r2SCAN+U gives the (110) surface of Ca2Mn3O8 (space group C2/m) (ending in O over O and Ca, from the bulk band edges) an electron affinity χ of 3.8 eV.

r2SCAN+rVV10 with HSE06 band edges gives the S self-interstitial in orpiment (arsenic(III) sulfide) a ZPL (e⁻ capture at q = +2) of 2.03 eV, a relaxation energy for electron capture in charge state +2 of 0.95 eV, a free-to-bound emission peak (radiative electron capture, initial q = +2) of 1.09 eV and an emission FWHM at room temperature for electron capture in charge state +2 of 0.53 eV.

r2SCAN with HSE06 band edges gives a substitutional W atom in germanium (remark: further charges may be stable) a number of singly occupied orbitals in the 0 charge state of 2.

r2SCAN predicts that orthorhombic Mg5CrRh6 (011) (space group Immm, No. 71) (outermost layer a half-occupied layer of Mg, subsurface Rh, Mg and Rh) has a Δz of surface Mg (positive away from the slab center) of -0.05 Å.